When the (001) face of Cu₃RhSm₄ in No. 25 is calculated with r2SCAN (remark: on the first side of (001), nearest to Sm, at a higher saddle than the lowest, with the bond at 1.27 Å), the CO₂ dissociation TS energy (r2SCAN) is -2.15 eV.